DFT results

At the HSE level, SbSc (P6_3/mmc) shows a calculated energy gap including spin-orbit interaction of 0.00 eV.
At the r²SCAN level, Ta6Fe5Rh (Immm) shows a calculated energy gap including spin-orbit interaction of 0.00 eV.
At the r²SCAN level, BaRh2Sn (P6_3/mmc) shows a calculated energy gap including spin-orbit interaction of 0.00 eV.
According to HSE, As3Li2OTh2 (P4/nmm) has a calculated energy gap including spin-orbit interaction of 0.00 eV.
At the r²SCAN level, NiRuIr (Ama2) shows a calculated energy gap including spin-orbit interaction of 0.00 eV.
At the HSE level, GeSSb (C2/m) shows a calculated energy gap including spin-orbit interaction of 0.00 eV.
According to r²SCAN, Co4ScSn6 (I-42m) has a calculated energy gap including spin-orbit interaction of 0.00 eV.
At the r²SCAN level, Pd2PtAl (Fmmm) shows a calculated energy gap including spin-orbit interaction of 0.00 eV.